{"compound": "orthorhombic Fe3B", "space_group": "Pnma", "method": "SCAN+rVV10", "remark": "doubtful: it includes the strain energy of another functional's geometry", "formation enthalpy [eV per atom]": -0.22}
{"compound": "titanium aluminum antimonide Ti₄AlSb", "space_group": "#12", "method": "DFT-PBEsol", "formation enthalpy [eV per atom]": -0.39}
{"compound": "hafnium germanide HfGe", "space_group": "#63", "method": "DFT-r2SCAN", "formation enthalpy [eV per atom]": -0.67}
{"compound": "P₂S₆Ti", "space_group": "#146", "method": "rVV10", "formation enthalpy [eV per atom]": -0.68}
{"compound": "Ca-Ag compound Ca₂Ag", "space_group": "#62", "method": "r²SCAN+SOC", "remark": "doubtful: it includes the strain energy of another functional's geometry", "formation enthalpy [eV per atom]": -0.21}
{"compound": "Cs-Cu-Bi compound Cs₅CuBi₂", "space_group": "#166", "method": "DFT-r2SCAN", "formation enthalpy [eV per atom]": -0.43}
{"compound": "SrMgZn3O5", "space_group": "Cm", "method": "DFT-r2SCAN", "formation enthalpy [eV per atom]": -2.06}
{"compound": "Y-Sc-Pt compound YScPt₂", "space_group": "#225", "method": "DFT-HSE06", "remark": "doubtful: it includes the strain energy of another functional's geometry", "formation enthalpy [eV per atom]": -1.32}
{"compound": "GeN₄O₂SnTi₈", "space_group": "#44", "method": "DFT-r2SCAN", "formation enthalpy [eV per atom]": -1.77}
{"compound": "Mn-Fe compound Mn₃Fe₄", "space_group": "#139", "method": "DFT-r2SCAN", "formation enthalpy [eV per atom]": 0.22}
{"compound": "BaCaCo₄Ga₈Mg₄Sr₂", "space_group": "#139", "method": "r²SCAN+rVV10", "remark": "doubtful: it includes the strain energy of another functional's geometry", "formation enthalpy [eV per atom]": -0.24}
{"compound": "ZnO", "space_group": "Pbca", "measured": "ZnO (P63mc): formation enthalpy -348 kJ/mol (298 K)", "method": "MACE-MPA-0 (machine-learned potential)", "formation enthalpy [eV per atom]": -1.54}
{"compound": "lanthanum palladium germanide La₃Pd₃Ge", "space_group": "#44", "method": "r²SCAN+SOC", "remark": "doubtful: it includes the strain energy of another functional's geometry", "formation enthalpy [eV per atom]": -0.89}
{"compound": "La-Ag-Pb compound LaAgPb", "space_group": "#186", "method": "PET-OMat-S (machine-learned potential)", "formation enthalpy [eV per atom]": -0.51}
{"compound": "Co₄Hf₃Ir₄Sc₄Zr", "space_group": "#215", "method": "PET-OMat-S (machine-learned potential)", "formation enthalpy [eV per atom]": -0.72}
{"compound": "titanium tungsten phosphide Ti₂WP₂", "space_group": "#127", "method": "DFT (LDA)", "formation enthalpy [eV per atom]": -1.00}